First-principles data

IrAl (CsCl prototype) with Ir-for-Al substitution at the asymmetric (3 $\bar{4}$ 0)/(2 $\bar{1}$1 10) CSL boundary (Σ75, 52.2°), lowest arrangement found, 1.49 antisite atoms per nm²; RPBE (remark: not checked against measurements; a lower structure may exist); per-antisite average segregation energy relative to a bulk IrAl substitutional site (negative values favour segregation): -1.95 eV